Calculated properties

Crystal, Space group, Theory, Result
GeSbS, C2/m, rev-vdW-DF2, net moment 0.0 μB per atom
Mg2CdZn2S5, I-4m2, HSE, computed band gap 3.4 eV